Formula; Space group; Case; Functional; Remark; Result
Ru; -; -; DFT-PBEsol; without LO-TO splitting; highest optical phonon frequency at Γ 267 1/cm
rhombohedral V₂MoSi₅C₈; R3m; -; PET-OMAD-S (machine-learned potential); without LO-TO splitting; highest optical phonon frequency at Γ 838 1/cm
trigonal ZrSnPtS₆; P3m1; (0001) plane strained biaxially by +0.5%; DFT (LDA); -; harmonic mean of the directional hole effective masses 1.621 m_e
HfTi2SnS8; P3m1; at 1 GPa; r2SCAN+D3(BJ); -; average volume per atom 20.6 Å3/atom
cubic CaLa₂O₄; Fd3̄m; -; DFT (r2SCAN); -; average volume per atom 18.6 Å3/atom
tetragonal Y₂ZrIr₃; P4/mmm; -; MS0; -; average volume per atom 19.1 Å3/atom
orthorhombic CS₂; Pbcn; -; HSE06+D3; doubtful; average electron effective mass 1.52 m_e
δ-NbNi₃; -; -3% strain along the [100] axis, no transverse cell relaxation; SG4; -; "density of states within about 0.2 eV of the Fermi energy 0.631 states/eV per atom; strain energy 15.01 meV atom⁻¹; uniaxial tensile stress (negative in compression) -13.14 GPa"
orthorhombic Sc₈AsP₅Se₂; Immm; -; hybrid DFT (HSE06); -; theoretical band gap 0.00 eV
monoclinic Ba₂SnTe₃; C2/c; (001) plane strained biaxially by +0.75%; DFT (r2SCAN); doubtful; harmonic mean of the directional hole effective masses 1.201 m_e
RaO; P63mc; -; PET-MAD-S 1.6 (machine-learned potential); -; "Hill shear modulus 3.25 GPa; Young's modulus (Voigt–Reuss–Hill average) 9.50 GPa; E − E_rocksalt -35.70 meV atom⁻¹; isotropic Poisson ratio (VRH) 0.463; polycrystalline longitudinal sound velocity 2.585 km s⁻¹; shear sound speed (polycrystalline) 0.678 km s⁻¹"
tetragonal ScTiFe₂C; P4/mmm; -; DFT (r2SCAN); doubtful: a missing or small moment may come from starting with too little spin, or none; formation energy per atom 0.07 eV/atom
tetragonal Ti₂Ir₄Ni₂B; I4/mmm; -; BEEF-vdW; -; formation energy per atom -0.61 eV/atom
antiferroelectric PbZrO₃; -; +3% (001) biaxial strain, out-of-plane dimension fixed; hybrid DFT (HSE06); -; theoretical band gap 3.72 eV
tetragonal CuAl₂O₄; P4̄2m; -; PBEsol+SOC; -; "density of states within about 0.2 eV of the Fermi energy 0.511 states/eV per atom; largest single-site spin moment (m_max) 0.583 Bohr magnetons; largest orbital moment magnitude on any atom 0.093 Bohr magnetons"
orthorhombic ZrRhPdCu; Pmmm; -; TPSS; -; "density of states within about 0.2 eV of the Fermi energy 0.217 states/eV per atom; average v_F 3.930 10⁵ m/s"
orthorhombic Mg₂ZrCu; Cmcm; -; SevenNet-l3i5 (machine-learned potential); without LO-TO splitting; highest optical phonon frequency at Γ 261 1/cm
Y2Pt3Pd3; Pmmm; +3% biaxial strain in the (001) plane, other dimensions held; TPSS; -; density of states within about 0.2 eV of the Fermi energy 0.737 states/eV per atom
rhombohedral Sc₂VAlO₆; R3; -; mBEEF; doubtful: it includes the strain energy of another functional's geometry; formation energy per atom -3.34 eV/atom
Sn2Te3; R-3m; +3.6% biaxial strain in the (0001) plane; DFT (LDA); -; theoretical band gap 0.00 eV
orthorhombic IrCo₂Cu₂Al; Imm2; external pressure of 12 GPa; DFT (r2SCAN); -; net spin moment 0.62 μB per atom
rhombohedral Sc₄Ag₂MgAl; R3̄m; uniaxially strained by +1.5% along [112̄0]; DFT (r2SCAN); -; average volume per atom 20.8 Å3/atom
tetragonal K₂MnCl₄Br₂; I4/mmm; -; PBEsol+SOC; -; net spin moment 0.33 μB per atom
tetragonal V₂Au₃Zn; P4/mmm; fixed V₂Pt₃Zn cell; DFT-PBEsol; -; theoretical band gap 0.00 eV
Na2HgMnCl6; R3; spins alternating (10-10) planes; hybrid DFT (HSE06); -; largest single-site spin moment (m_max) 4.559 Bohr magnetons
AuCu; Pm-3m; on the lattice of PdCu; r2SCAN-L; -; "density of states within about 0.2 eV of the Fermi energy 0.284 states/eV per atom; average v_F 11.37 10⁵ m/s"
hexagonal LiSr₂AgP₂; P6̄m2; -; DFT (r2SCAN); -; average electron effective mass 0.42 m_e
tetragonal Cd₃SeTe₂; I4̄m2; -; hybrid DFT (HSE06); -; theoretical lowest direct bandgap 1.441 eV
rhombohedral Sc₆WO₁₂; R3̄; external pressure of 3 GPa; hybrid DFT (HSE06); -; theoretical lowest direct bandgap 4.358 eV
trigonal Ta₂CN; P3̄m1; -; MACE-MPA-0 (machine-learned potential); -; average volume per atom 11.0 Å3/atom
tetragonal Hf₂TiRu; P4/mmm; -; TPSS; -; average volume per atom 18.1 Å3/atom
SiBi4Te7; P-3m1; -; DFT (LDA); -; theoretical band gap 0.46 eV